First-principles data

- Pca2_1 HfO2 (011) slab in vacuum (8 cation layers), polar axis: c, biaxial strain: -1.5%, adsorbates: none, face labels: by as-cut polarization: r2SCAN+rVV10 (remark: not checked against measurements; the film left that phase as it relaxed, and what it became depends on the search) excess stress per face along the cell's 5.15 Å edge (positive if tensile) -3.99 N/m, excess stress per face perpendicular to the cell's 5.15 Å edge (positive if tensile) 11.64 N/m, magnitude of the shear excess stress per face along the cell's 5.15 Å edge 0.01 N/m